Computed values

trigonal ScBr2 (space group P-3m1), wavelength: 633, thickness: 10 by r²SCAN+rVV10 => smallest principal value of ħω_p 0.39 eV, transparency bandwidth above the lowest plasmon energy 2.52 eV, reflectance at 633 nm 23 %, Q_LSP (−ε′/ε″) at 633 nm 0.00, lightness L* 35, color coordinate a* 28
Ta2Te (space group P4/mmm) by r²SCAN+D4 => formation enthalpy -0.3 eV/atom
SrIn2O4 (space group Pnma) by DFT-r2SCAN => formation enthalpy -2.2 eV/atom
tetragonal RbOCN (space group P4/mmm) by DFT-r2SCAN => cell volume per atom 19 Å³ per atom
tetragonal ZnCu2Pt (space group P4/mmm) by DFT-r2SCAN => calculated Eg 0.0 eV
Ga9As7S2Cl2 (space group Imm2) by vdW-DF3-opt2 => E_exf 13.0 meV/Å²
monoclinic Sr2BH4I3 (space group Pm) by DFT-r2SCAN => cell volume per atom 26 Å³ per atom
orthorhombic HgLaO2F (space group Pnma) by DFT-HSE06 => calculated minimum direct band gap 4.17 eV
rhombohedral ZrBaCl6 (space group R-3) by DFT-PBEsol => formation enthalpy -2.1 eV/atom
NaTl-type ZnLi (space group Fd-3m) by DFT-PBEsol => bulk resistivity at room temperature 7 μΩ cm
monoclinic Ag3RbTe2 (space group C2/m) by DFT-HSE06 => calculated minimum direct band gap 1.01 eV
tetragonal Tl2Hg2K (space group I4/mmm) by DFT-r2SCAN => cell volume per atom 32 Å³ per atom
orthorhombic SnNBr (space group Pmmn) by r²SCAN+rVV10 => formation enthalpy -0.3 eV/atom
BaBi2S4 (space group Pnma) by DFT-r2SCAN (remark: without LO-TO splitting) => ω_max(Γ) 295 1/cm
tetragonal AcGeS (space group P4/nmm) by r²SCAN+rVV10 => magnetization M 0.0 μB/atom
cubic Pb3BaS4 (space group Pm-3m), start: r²SCAN by GW (G0W0 from r²SCAN) => calculated Eg 1.3 eV
monoclinic SbPO4 (space group P2_1/m) by derived from G0W0 from r²SCAN => calculated G0W0 band gap 6.66 eV
monoclinic MoHfSb4 (space group Cm) by PBEsol, Reuss's bound at 300 K => BR (300 K, PBEsol) 96 GPa
rhombohedral LiSbTeO6 (space group R3) by DFT-r2SCAN => splitting between the top two valence bands at the VBM 0.11 eV
tetragonal MgP2O6 (space group P4_32_12) by DFT-r2SCAN => high-frequency relative permittivity 2.35
B2 RbF by r²SCAN+rVV10 => formation enthalpy -2.9 eV/atom; vs expt.: RbF (Fm-3m): formation enthalpy -131.9 kcal/mol (298 K)
Heusler GaNbRu2 by DFT-r2SCAN => cell volume per atom 15 Å³ per atom
rhombohedral YOCl by vdW-DF3-opt2 => magnetization M 0.0 μB/atom
orthorhombic NaInC2O6 (space group Pbca) by DFT-HSE06 => calculated Eg 5.6 eV